First-principles data

We ran DD-RSH-CAM on B on Cd's site in zinc-blende CdTe in F-43m and found that its nearest-neighbour B–Te distance, charge state +1 is 2.34 Å and its boron displacement from the lattice site in the +1 charge state is 0.03 Å.